| formula | symmetry | method | remark | mean electron effective mass [m_e] |
|---|---|---|---|---|
| GeTi2O6 | C2 | DFT-PBEsol | doubtful | 1.84 |
| GaScO3 | C2/m | DFT-PBE | - | 0.43 |